Calculated properties

At the HSE06 ΔSCF on r²SCAN+rVV10 geometries level, an O atom (in C2H3O2; bonded to C, and to Al of the surface; one of 2 alike) of reacted acetic acid (split into C2H3O2 (on Al) and H (on N)) on bare AlN(10-10) surface (coverage 1.08 per nm²) (remark: its lab check passed, but had no case like this; other products may be lower) shows an O 1s core-electron binding energy (CEBE) from the adsorbate-free substrate's vacuum level on a scale anchored to one measured line of 537.86 eV. At the HISS level, the complex formed by Si-site Mg and the H interstitial in low quartz (SiO2) (net spin 1 μB at charge -2 and 0 μB at charge -3) (remark: one charge is never the lowest (negative U); the pair isn't bound at some charges; an unsure charge correction; such values missed their lab check) shows an E_abs for electron photoemission to the conduction band from q = -3 (vertical) of 5.39 eV and a vertical emission energy for radiative hole capture at charge state -3 of 3.58 eV. At the rev-vdW-DF2 level, the reaction Ru(acac)3* → Ru(acac)2* + acac* on Ru(0001) precovered with 1.3 acac per nm² (1.59 nm² cell, acac: acetylacetonate) (remark: the barrier may be too high, as the path starts above the reactants' lowest state; DFT didn't follow the whole path) shows a Ru-O separation at the saddle point for the dissociating bond of 2.08 angstrom, a magnitude of the TS imaginary frequency with the slab atoms held fixed of 60 cm⁻¹, a net charge on the adsorbate at the saddle point (Bader partitioning) of -1.35 e and a ΔZPE‡ (forward) of 0.05 eV. According to PBEsol + non-self-consistent spin-orbit coupling on rescaled r²SCAN geometries, a freestanding 1.78-nm-thick (11-20)-oriented thin film of MoP (P-6m2) (11 atomic layers, 300 K, current along [0001]) (remark: not checked against measurements; functionals differ widely on its moments) has a ballistic-limit G/W of 11.4 G₀/nm, a specific ballistic conductance G_b/A of 0.500 ×10¹⁵ S/m², a (G_bal/A)/(G_bal/A)_bulk of 0.660 and a conductivity relative to bulk at the same constant relaxation time of 0.283. According to r²SCAN+rVV10, wurtzite AlN with Zn on 16.7% of the cation sites and Hf on 16.7% of the cation sites ((0001) film at +3% biaxial strain, one quasi-random Al32Zn8Hf8N48 cell) (remark: the same calculation in HSE06 missed its lab check) has a calculated bandgap (counting any defect levels) of 2.36 eV. According to transition-state theory on r²SCAN+rVV10, Ge2H6 adsorbed on Cl-passivated Si(100)-2×1 with each dimer atom bonded to one Cl (1.18 nm² cell, gas at 10 Pa) (remark: not checked against measurements) has a log10(equilibrium coverage) of the molecularly adsorbed species at 250 °C, as a fraction of sites and with reactions neglected of -9.8. At the RPBE//rev-vdW-DF2 level, the H-transfer step from adsorbed CH2CHC to the Mo(110) surface, CH2CHC* → CHCHC* + H* shows an activation barrier relative to the adsorbed reactant of 0.44 eV. At the r²SCAN level, wurtzite Al0.75Sc0.25N co-doped with Be on 2.08% of cation sites and O on 2.08% of anion sites (stress-free, one quasi-random Al35Sc12BeN47O cell) (remark: not checked against measurements) shows a lattice constant a of 3.223 angstrom and a c of 4.996 angstrom. At the ωB97X-D3(BJ) level, gaseous W(OH)⁻ (quintet, anion of: hydroxotungsten) shows a harmonic frequency ω_1 (of 3 modes, lowest first) of 554 cm⁻¹, a harmonic frequency ω_2 (of 3 modes, lowest first) of 673 cm⁻¹ and a harmonic frequency ω_3 (of 3 modes, lowest first) of 3797 cm⁻¹. At the r²SCAN+rVV10//rev-vdW-DF2 level, the dissociation of adsorbed Si3H8 to adsorbed SiH3SiH2SiH2 and H on Sc/Si-terminated ScSi(010) (unit cell with c < a < b) (remark: the same calculation in rev-vdW-DF2 missed its lab check; it probably has a faster way to split) shows an activation barrier relative to the adsorbed reactant of 0.13 eV and an energy of the activated complex relative to the reactant in the gas phase of -2.23 eV. At the HSE level, Hf-site Au in m-HfO2 (net spin 0 μB at charge -3 and 1 μB at charge -4) (remark: it has rearranged away from the named sites; one charge is never the lowest (negative U); from an extrapolated curve; such values missed their lab check) shows a structural relaxation energy of the q = -4 state from the atomic positions of the q = -3 state of 1.50 eV and a Huang–Rhys factor in charge state -4, starting from the geometry of charge state -3 of 73. At the r²SCAN level, an O atom (bonded to 3 In; 3.54 Å from the defect) at interstitial H (charge -1; as a hydroxyl; nearest metals In at 2.6 Å, In at 2.6 Å, In at 2.8 Å, In at 2.9 Å and In at 3.0 Å) in amorphous In-Ga-Zn oxide (In:Ga:Zn = 10:1:1) (remark: not checked against measurements; a learned potential made the glass; it may ionize in a larger cell; metals trap two of the electrons, and in HSE06 such forms are almost never as stable as charge +1; includes a lasting rearrangement of the glass; without the cell's charged background, about 0.2 eV higher per unit of positive charge; with the core hole its sign may differ) shows an O 1s binding energy shift in the initial-state approximation, relative to the O mean in the pristine film of 0.00 eV and a change in the atom's initial-state O 1s binding energy on introducing the defect of -0.09 eV. According to r²SCAN, a Zn atom (bonded to 3 O and 1 H; to 4 O without the defect; 1.88 Å from the defect) at an O vacancy holding one H (charge +1; as H on metal; the missing O was bonded to 1 In, 2 Ga and 1 Zn; nearest metals Ga at 1.9 Å, Zn at 2.1 Å, In at 2.3 Å, Ga at 2.5 Å and Ga at 2.9 Å) in am-InGaZnO4 (remark: such values missed their lab check; a learned potential made the glass) has a QCC C_Q for Zn-67 of 30.6 MHz and an electric field gradient asymmetry parameter of 0.36. At the r²SCAN level, N-site Cu in TaN (P-6m2) (remark: not checked against measurements; may not be converged with the cell's size) shows a solution energy of Cu relative to bulk Cu and N2 of 9.05 eV. At the GGA-PBEsol level, tantalum at the [1-10] tilt Σ11 (113) symmetric coincidence-site-lattice grain boundary in FCC Cu (one solute atom per 0.85 nm²) (remark: the same calculation in r2SCAN missed its lab check) shows an E_seg at the most favorable segregation site, relative to a substitutional site in bulk Cu (negative if bound) of -0.30 eV. At the ωB97M-V//ωB97X-D3(BJ) level, gas-phase dissociative attachment (e + ZrCl(OH)3 → OH + ZrCl(OH)2⁻) (remark: not checked against measurements) shows a minimum energy thermochemically required for the reaction at 0 K of 4.79 eV. According to RPBE ΔSCF on r²SCAN+rVV10 geometries, a C atom (in C6H15NSi; bonded to 3 H and C; one of 3 alike) of reacted SiH3(NiPr2) (split into C6H16NSi (on W) and H (on W)) on bare W(110) (coverage 0.88 per nm²) (remark: not checked against measurements; other products may be lower; the hole is probably overscreened in this small cell; a charge-transfer final state, so the main line may lie higher) has a C 1s binding energy shift with respect to C bound to 3 H and another C in gaseous SiH3(NiPr2) (adsorbate-free surface's work function added) of -0.38 eV. At the transition-state theory on rev-vdW-DF2 with r²SCAN+rVV10's prefactor level, a single In adatom on bare TiN(100) (remark: the same calculation in r2SCAN+rVV10 missed its lab check on barriers; the program warned about an electronic state) shows a single-path hopping rate in the most favorable direction at 25 °C of 2.5e+08 s⁻¹, a single-path hopping rate in the most favorable direction at 100 °C of 1.4e+09 s⁻¹, a single-path hopping rate in the most favorable direction at 250 °C of 9.5e+09 s⁻¹ and a single-path hopping rate in the most favorable direction at 400 °C of 2.7e+10 s⁻¹. According to B3LYP-D4/C-PCM, the aqueous cleavage of the Si-O bond of Si(OSiH3)2(CH3)-OSiH3 (a cluster model of a low-k organosilicate) by water (helped by NH4⁺) (3 further explicit waters, etchant at 1 mol/L, associative path) (remark: this method missed its lab check) has a free-energy increase ΔG at 25 °C between the two states identified by ωB97M-V as setting the barrier of 127.0 kJ/mol. According to DD-r²SCAN, Ir on Si's site in β-Si3N4 (P63/m) (net spin 2 μB at charge -1 and 1 μB at charge -2) (remark: the spin is unsure) has a generalised configuration coordinate offset ΔQ between the -1 and -2 charge states of 4.34 amu^½ Å and a maximum ionic displacement between the -1 and -2 charge states of 0.36 angstrom. According to PBE0-D3(BJ), gaseous Ir(mmp)3 (mmp: 1-methoxy-2-methyl-2-propoxo) has a shortest center-to-ligand Ir-O distance of 1.977 angstrom, a longest iridium-oxygen distance from centre to ligand of 2.137 angstrom, an intrinsic atomic orbital (IAO) charge of the central Ir atom of 1.17 e and a Bader charge of the central Ir atom of 1.49 e. According to r²SCAN+rVV10 + spin-orbit coupling, P adatom on a freestanding 2H-MoS2 monolayer (remark: the same atoms are lower as another defect; such values missed their lab check) has a trap level E_t − E_v (+/0) of 0.29 eV, a trap depth E_c − E_t (+/0) of 1.44 eV, a position of the +1/0 defect transition level relative to E_vac of -5.83 eV, a trap level E_t − E_v (0/−) of 1.62 eV, a trap depth E_c − E_t (0/−) of 0.11 eV and a position of the 0/-1 defect transition level relative to E_vac of -4.51 eV. At the r²SCAN+rVV10//rev-vdW-DF2 level, *Mo(NH)F4 → *MoF4 + *NH on β-Mo2N(001) (Mo/N-terminated) (remark: the same calculation in rev-vdW-DF2 missed its lab check) shows an activation barrier relative to the adsorbed reactant of 1.60 eV. According to harmonic transition-state theory on rev-vdW-DF2, the dissociation of adsorbed CoI2 into adsorbed CoI and I on the Al/Co-terminated CoAl(110) surface (remark: this method missed its lab check on barriers; the program warned about an electronic state) has a lg(k_rev/s⁻¹) at 300 °C, site-normalised, unit coverages of 7.4.